PBEsol+D3(BJ) predicts that Bi substituting for As (site 3 of 5) in In4Ga4P3As5 (Pm) (1 in 10) has a computed HOMO-LUMO gap of 0.076 eV.